DFT results

Task: estimate the r²SCAN on HSE06 geometries result for a H–Ta defect pair (Hᵢ–Ta_{Hf}) in o-hafnium oxide in Pca2₁, no. 29 (charge -3, spin 1/2, about C1 symmetry, nucleus: Hf with 7 O at 2.04 to 2.27 Å, 3.47 Å from the atom with the most spin) (remark: hardly checked against measurements for such a metal; the electron may be partly the host's own; the isotropic part lacks core polarization).
Answer: ¹⁷⁷Hf isotropic hyperfine parameter a_iso 16.0 MHz and ¹⁷⁷Hf anisotropic hyperfine parameter b (A∥ = a + 2b) 0.19 MHz